Calculated properties

r2SCAN with HSE06 band edges run on monoclinic CaO4Zn3 [Cm], point defect La_Ca, at the defect's most favorable μ limit (remark: further charges may be stable) finished: formation energy ΔEf with the Fermi level at the center of the bandgap = -0.62 eV
r2SCAN with HSE06 band edges run on triclinic CsCa(N3)3·H2O [P-1], point defect V_H, Wyckoff 2i, x = 0.03, y = 0.54, z = 0.31, at equilibrium with the decomposition phases (remark: further charges may be stable) finished: formation energy ΔEf with the Fermi level at the center of the bandgap = 1.07 eV
r2SCAN with HSE06 band edges run on La2MgTiO6 [P21/c], Mn on Mg's site, in the growth that favours it most (remark: further charges may be stable) finished: formation energy ΔEf with the Fermi level at the center of the bandgap = -1.05 eV
r2SCAN with HSE06 band edges run on Ba3Ca2Si2N6 [C2/c], Ba on Ca's site, in the growth that favours it most finished: formation energy ΔEf with the Fermi level at the center of the bandgap = 0.33 eV
r2SCAN+rVV10 with HSE06 band edges run on monoclinic GePdS2Se [C2/m], point defect Gd_Pd, at the defect's most favorable μ limit finished: formation energy ΔEf with the Fermi level at the center of the bandgap = 1.55 eV
r2SCAN with HSE06 band edges run on Pb3GeO5 [P2_1], Pr dopant on a Pb site, site 2a at 0.01 0.73 0.5, in the growth that favours it most (remark: further charges may be stable) finished: formation energy ΔEf with the Fermi level at the center of the bandgap = 0.25 eV
r2SCAN with HSE06 band edges run on monoclinic Bi2O6PdZr [C2], point defect Nb_Zr, at the defect's most favorable μ limit (remark: further charges may be stable) finished: formation energy ΔEf with the Fermi level at the center of the bandgap = -0.01 eV
r2SCAN with HSE06 band edges run on La2ZnPdO6 [P21/c], Al on Zn's site, in equilibrium with the phases into which the crystal would decompose (remark: further charges may be stable) finished: formation energy ΔEf with the Fermi level at the center of the bandgap = 0.49 eV